First-principles data

NiHfSc [P4/nmm] / r2SCAN-L / volume 19.6 A^3/atom
ScInAl2N4 [R-3m], at 2.5 GPa / r2SCAN meta-GGA / volume 10.0 A^3/atom
Al2GaAsP2 [I-4m2] / DFT (PBEsol) / volume 21.1 A^3/atom
AlB2N3 [Imm2], +2% biaxial strain in the (010) plane / r2SCAN meta-GGA / volume 7.5 A^3/atom
AgAuTi4 [Cmmm] / r2SCAN meta-GGA / volume 17.0 A^3/atom
LiCuGa2Se3S [P1] / SevenNet-0 (machine-learned potential) / volume 22.3 A^3/atom
Cd3YLa2 [P-3m1] / PET-MAD-S 1.6 (machine-learned potential) / volume 28.7 A^3/atom
In2CdGeSbAs3 [Cm] / HSE06 hybrid DFT / volume 28.3 A^3/atom
GaAlIn2P3As [Cm], +1% biaxial strain in the (010) plane / GFN1-xTB (tight binding) / volume 24.2 A^3/atom
CdSiP2 [Pna2_1] / HSE06 hybrid DFT / volume 21.3 A^3/atom
Au4Pt4Rh [I4/mmm] / PET-OMat-S (machine-learned potential) / volume 16.4 A^3/atom
InScN2 [R-3m], at 4 GPa / PET-MAD-S 1.6 (machine-learned potential) / volume 11.7 A^3/atom